Computed values

Task: estimate the DFT (PBEsol) result for calcium metaniobate (CaNb<sub>2</sub>O<sub>6</sub>) [Pbcn].
Answer: hole effective mass (harmonic mean over directions) 2.422 m_e

Q: What does MACE-MPA-0+D3(BJ) (machine-learned potential) give for the calcium zirconium titanium oxide Ca<sub>2</sub>ZrTiO<sub>6</sub> [P4/mmm]?
A: The formation energy per atom is -3.27 eV atom⁻¹.

Q: What does PET-OMat-S (machine-learned potential) give for Ga<sub>3</sub>AlAsSb<sub>3</sub> [P3m1] (ε<sub>biax</sub> = +2% in the (0001) plane, all other strains zero)?
A: The strain energy per atom is 7.833 meV atom⁻¹ and the half-trace of the in-plane stress tensor (compression negative) is 2.109 GPa.

Q: What does DFT (PBEsol) give for L12 Pt<sub>3</sub>Co (uniaxial [110] strain of -1.5%) (remark: doubtful)?
A: The density of states within about 0.2 eV of the Fermi energy is 1.358 states/eV per atom, the ⟨v<sub>F</sub>⟩ is 3.370 10⁵ m/s, the spin polarisation in the vicinity of the Fermi level is -39.83 % and the strain energy per atom is 3.365 meV atom⁻¹.